CaPbTi2O6 (P4mm, no. 99), under uniaxial strain of -1.2% in the [110] direction | DFT (PBEsol) | electron effective mass m* 0.71 m_e
Ti6GaBSb (P-6, no. 174) | SevenNet-0 (machine-learned potential) | formation energy from the elements -0.6 eV per atom